DFT results

Crystal & Case & Theory & Remark & Core-level Mo 3d5/2 binding energy (from the Fermi level, calibrated to one measured line) [eV] & Core-level Mo 3d5/2 binding-energy shift (relative to the substrate's own line) [eV] \\
\hline
bare Mo(110) & surface Mo atom (bonded to 10 Mo, and to N and Ta of the adsorbate; 0.2 Å above the adsorbate-free surface's top heavy atom) beside reacted Ta(NMe2)5 (split into C8H24N4Ta (on Mo) and C2H6N (on Mo)), coverage 0.89 per nm² & PBEsol ΔSCF on r2SCAN+rVV10 geometries & its lab check passed, but had no case like this; other products may be lower & 227.85 & -0.04 \\